Simulation summary

At the transition-state theory on rev-vdW-DF2//r²SCAN+rVV10 (no better than guessing on published processes) level, the initial uptake of tricarbonyl(trimethylenemethane)ruthenium after the inhibitor HCOOH (100 Pa; a layer with a one-molecule gap in each cell wherever it stays) on bare TiN(100) vs. amorphous SiO2 (4.1 OH nm⁻²) (precursor at 10 Pa) (remark: this method missed its lab check on sticking probabilities; first steps on ideal surfaces, not a film's selectivity; one patch of a glass that a learned potential made; the limits are for a further step that takes 1 s or no time; the reference surface relaxed to a lower form; the slab has a lower form; this approach missed its lab check on selectivity; uptake on SiO2 is rough; uptake on TiN(100) may be too low) shows a lower limit of log10 of the uptake rate on TiN(100) over that on SiO2 (150 °C) of -4.6, a lower limit of log10 of the uptake rate on TiN(100) over that on SiO2 (250 °C) of -3.9, a lower limit of log10 of the uptake rate on TiN(100) over that on SiO2 (350 °C) of -3.3, a upper limit of log10 of the uptake rate on TiN(100) over that on SiO2 (150 °C) of 5.8, a upper limit of log10 of the uptake rate on TiN(100) over that on SiO2 (250 °C) of 5.3 and a upper limit of log10 of the uptake rate on TiN(100) over that on SiO2 (350 °C) of 4.4.